PBEsol on HSE06 geometries predicts that As on the In site (As_In) in zinc-blende indium monophosphide (charge +1, spin 1/2, about Td symmetry, nucleus: In with 4 P at 2.56 Å, 4.97 Å from the atom with the most spin, mean of 12 alike) (remark: the isotropic part lacks core polarization) has an isotropic ¹¹⁵In hyperfine coupling a of -3.51 MHz and an axial ¹¹⁵In hyperfine coupling b (A∥ = a + 2b) of -0.12 MHz.
r²SCAN gives Al on Ge's site next to P on Ge's site in alpha-quartz GeO2 (space group P3121) (charge 0, C1 symmetry, local vibrational mode: the 12th highest of 12, in a phonon gap) (remark: may lie within the host's longitudinal optical band) a share of the mode's kinetic energy (on a nearby Ge) of 0.03, a share of the mode's kinetic energy (on an O 1.55 Å from the defect's P, the higher in share of 2 such) of 0.03 and a share of the mode's kinetic energy (on an O 1.55 Å from the defect's P, the lower in share of 2 such) of 0.03.
r²SCAN-D4/SMD//B3LYP-D4 predicts that the aqueous cleavage of the Si-O bond of SiF3-OAl(OH)3⁻ (a cluster model of a silicate of Al) by OH⁻ (3 further explicit waters, etchant at 1 mol/L, associative path) (remark: this method missed its lab check; continuum solvation is poor at so high a charge; the metal has fewer neighbors than in many solids, so may react far more easily than its film; the metal may hold too few waters; forms with a further bridge, which can be much lower, were left out) has a Gibbs energy barrier at 25 °C (largest rise from the reactants or any minimum reached first) of 66.6 kJ/mol and a log10 of the Eyring rate per bond in s⁻¹ (25 °C, 1 mol/L of etchant) of 1.1.
r²SCAN-D4/SMD//B3LYP-D4 predicts that the aqueous cleavage of the Si-H bond of Si(OH)-H on an edge of a ten-atom cage cut from silicon and capped with H, as on a (100) face (a cluster model of silicon) by HF with H3O⁺ (1 M pre-complexed etchant, +3 explicit H2O, associative route) (remark: this method missed its lab check) has a Gibbs energy of the reactant complex relative to the separated reactants (25 °C) of 19.6 kJ/mol, a Gibbs energy of the first transition state relative to the separated reactants (Si-F forms and H transfer, 25 °C) of 48.2 kJ/mol, a Gibbs energy of the intermediate relative to the separated reactants (adduct, 25 °C) of 51.7 kJ/mol, a Gibbs energy of the second transition state relative to the separated reactants (Si-H breaks and 2 H transfers, 25 °C) of 61.9 kJ/mol and a Gibbs energy of the product complex relative to the separated reactants (25 °C) of -69.3 kJ/mol.
PBEsol gives a free-standing 1.4 nm thick (111) film of Ni (nickel) (space group Fm-3m, no. 225) (thickness of 7 atomic planes) a density of states at the Fermi level of 1.79 states/(eV atom).
HSE06-D3(BJ)//r²SCAN+rVV10 with a ωB97M-V cluster correction gives the etch step (*O)3Si(OH) + HF(g) + HF(g) → (*O)3SiF + HF(g) + H2O(g) (HF replacing OH, with a second HF as the proton's relay) on SiO2 (amorphous) with 2.1 × 10¹⁴ OSiMe3/cm² and 2.1 × 10¹⁴ OH/cm² (initial d(Si-O) = 1.60, 1.61, 1.62, 1.65 Å at the reacting Si, 1.62 Å bond broken, cell area 1.45 nm²) (remark: r2SCAN+rVV10 missed its lab check on barriers; one patch of a glass that a learned potential made; one site of one small amorphous model) an activation barrier (from the adsorbed state) of 0.93 eV, a transition-state energy (relative to the separated reactants) of -0.05 eV, a reverse barrier (from the adsorbed products) of 0.85 eV and an overall barrier (largest rise from any state to a later one, desorption included) of 0.93 eV.
HISS gives O on the As site (O_As) in zinc-blende aluminium arsenide (space group F-43m, no. 216) (spin state with total moment 1 μB for defect charge 0 and 0 μB for defect charge -1) (remark: such values missed their lab check) a vertical photoionization energy (electron release from charge -1) of 1.69 eV and a vertical emission energy if radiative (hole capture at charge -1) of 0.69 eV.
HSE06 on r²SCAN geometries predicts that an O atom (bonded to 3 In; to 4 In without the defect; 3.11 Å from the defect) at interstitial H (charge -1; as a hydroxyl; nearest metals In at 2.5 Å, In at 2.6 Å, In at 2.8 Å, In at 2.9 Å and In at 3.3 Å) in amorphous In2O3 (remark: such values missed their lab check; a learned potential made the glass; it may ionize in a larger cell; metals trap two of the electrons, and in HSE06 such forms are almost never as stable as charge +1) has a quadrupole coupling C_Q of ¹⁷O of 3.49 MHz.
r²SCAN predicts that V_O in a-In-Ga-Mg-O (In:Ga:Mg = 1:1:1) (sample of 24 electron-trapping sites, Fermi energy at the conduction band edge) (remark: a learned potential made the glass; not checked against measurements) has a share of sites whose stable charge is 0 of 62 % and a share of sites whose stable charge is +2 of 38 %.
r²SCAN with a full core hole predicts that an O atom (neighbours Zn at 1.99 Å (which has 4 O), Zn at 2.02 Å (5 O), Zn at 2.06 Å (4 O), In at 2.22 Å (6 O)) in amorphous In-Ga-Zn oxide (In:Ga:Zn = 2:1:1) (defect-free, quenched sample 6, 1 eV broadening, energy scale calibrated to ZnO's measured peak) (remark: such values missed their lab check; a learned potential made the glass) has an onset of the O K-edge absorption (where the cross-section reaches 0.25 Mb) of 532.09 eV, a centroid of the O K-edge absorption (over 528 to 548 eV) of 538.50 eV, a peak energy of the O K-edge absorption (1st of 3 peaks) of 534.2 eV, a peak energy of the O K-edge absorption (2nd of 3 peaks) of 537.5 eV and a peak energy of the O K-edge absorption (3rd of 3 peaks) of 543.2 eV.
r²SCAN+rVV10 gives a Ti atom (bonded to 4 Cl, and to 2 O of the surface) of intact adsorbed TiCl4 on hydroxylated monoclinic ZrO2(-111), with 4.5 bridging OH per nm² (coverage 0.75 per nm²) (remark: a bond of the surface opens) a shortest bond length Ti-Cl of 2.26 Å, a longest bond length Ti-Cl of 2.49 Å, a shortest bond length Ti-O (to the surface) of 1.94 Å, a longest bond length Ti-O (to the surface) of 1.98 Å and a height above the adsorbate-free surface's top heavy atom of 1.2 Å.
r²SCAN+rVV10 gives a parallel bilayer of GaSe-type AlTe with its upper layer shifted 5/12 of the cell's long diagonal from AbbA AbbA stacking (sites lettered from the bottom, anions in capitals, AbbA BccB is at 1/3) (remark: not checked against measurements) an energy relative to AbbA BccB stacking of 9.13 meV per unit cell, an interlayer spacing between the facing atomic planes of 3.675 Å and an electrostatic potential step (vacuum above minus below) of -12.3 mV.